Computed values

La₂B₃C (space group Imm2) was studied in RPA@r2SCAN, where its formation enthalpy equals -0.2 eV per atom.
In₂GaNSb₂ (space group P3m1) (-1.5% biaxial strain parallel to (112̄0)) was studied in HSEsol, where its calculated energy band gap equals 0.0 eV.
Within HLE17, Cu3NbSeTe3 (space group R3m) is found to have a calculated energy band gap of 1.1 eV.
BaScGeF (space group P4/nmm) (+2% biaxial strain in the (110) plane, other dimensions held) was studied in r²SCAN (remark: without LO-TO splitting), where its ω_max(Γ) equals 250 cm-1.
Within SevenNet-0 (machine-learned potential), Ni2CuIn (space group Fm-3m) is found to have a formation enthalpy of -0.1 eV per atom.
intermetallic Zr₅Co₄Cu (space group P4/mmm) was studied in r²SCAN, where its density of states within about 0.2 eV of the Fermi energy equals 1.056 states/eV per atom.
Si₃Ge₂Sn (space group Imm2) was studied in PET-OMat-S (machine-learned potential), where its lowest zone-center optical phonon frequency (negative if imaginary) equals 72.04 cm-1.
SrGeF (space group R3̄m) was studied in PBEsol, where its orientationally averaged effective hole mass (harmonic average) equals 0.979 m0, its Voigt–Reuss–Hill shear modulus equals 36.55 GPa, its Hill Young's modulus EH equals 90.94 GPa, its Hill-averaged Poisson ratio equals 0.244 and its longitudinal wave speed cL in a polycrystal equals 4.712 km s⁻¹.